formula & symmetry & case & functional & volume [Å^3/atom] \\
\hline
As1 Ta1 W3 & No. 129 & spin polarization neglected & DFT-r2SCAN & 16.4 \\
chalcopyrite MgSiAs2 & I-42d & - & HSEsol & 23.0 \\